DFT results

We ran r2SCAN+rVV10 on Pnma Sb2S3(101) on R-3m KLaS2(10-11) and found that its work of separation is 0.49 J/m², its shortest distance across is 2.44 Å and its interface dipole is 1.79 eV.
When the AlAsSb (25% Sb)/CdSSe (43.75% Se) interface (substrate: GaP₀.₃₁₂₅Sb₀.₆₈₇₅(110)) is calculated with HSE06 + spin-orbit coupling (remark: this method failed a lab check: barrier for electrons), the electron barrier from the first layer into the second is -0.928 eV.
When In0.25Al0.75P/Al0.3125Ga0.6875P on Al0.9375Ga0.0625P(001) is calculated with HSE06 + spin-orbit coupling, the electron barrier from the first layer into the second is 0.290 eV, the hole barrier from the first layer into the second is -0.156 eV, the theoretical first layer's gap is 2.063 eV and the theoretical second layer's gap is 2.197 eV.
When an interfacial Ga_Ge or Ga_Si defect in the Ge/Si(111) heterostructure (incorporated dose: 1.95x10^14 at/cm2) is calculated with DFT-r2SCAN, the energy relative to the main interface site (in place of Ge, in the second atomic layer of Ge) is 0.00 eV and the energy relative to the main interface site (in place of Ge, in the interior of Ge) is -0.08 eV.
When SnO(001) with a Ti₂AlN(0001) overlayer is calculated with r2SCAN+rVV10, the shortest distance across is 2.72 Å and the interface dipole is 0.88 eV.
When CuGa₂ on top of InGaP₂(001) is calculated with DFT-r2SCAN, the interface energy is 0.69 J/m².
When an a-SiO₂/largely crystalline HfO₂ stack with a dipole layer of 75% Ta/25% Mo oxide is calculated with r2SCAN with HSE06's opening (remark: a learned potential made the glass), the theoretical slab gap is 3.434 eV.
We ran r2SCAN+rVV10 with HSE06 band edges on La₄Ti₃O₁₂(011̄2) on MgF₂(101) and found that its valence offset (film less substrate) is 2.26 eV and its conduction offset (film less substrate) is -2.88 eV.
We ran r2SCAN+rVV10 on P63/mmc Re(0001) on P21/m V2O5(001) (remark: this method failed a lab check: work of separation) and found that its work of separation is 2.06 J/m².
We ran r2SCAN+rVV10 on Ag(111) on Al2SiO5(101) (andalusite structure) and found that its spacing is 2.04 Å.
We ran r2SCAN+rVV10 on Sm(0001) with a TiSe₂(0001) overlayer and found that its work of separation is 2.84 J/m², its shortest distance across is 2.96 Å and its contact potential is 2.23 eV.
When H as an interstitial at the interface of C54-TiSi2(311) on Si(111) (0.43×10¹⁴ per cm²) is calculated with DFT-r2SCAN (remark: an idealized interface; this method failed its lab check), the shift of the electron barrier (doped less clean) is -0.01 eV.